We ran DFT-PBE on fcc Mo and found that its density of states within about 0.2 eV of the Fermi level is 1.197 states/eV per atom and its mean Fermi velocity is 5.749 10⁵ m/s.